SrMo2N2 [R-3m, #166] by isotropic Eliashberg theory in PBEsol -> superconducting temperature by isotropic Eliashberg theory 9.5 K
Ca2SnGe2 [P4/mbm, #127] by isotropic Eliashberg theory in PBEsol -> superconducting temperature by isotropic Eliashberg theory 0.8 K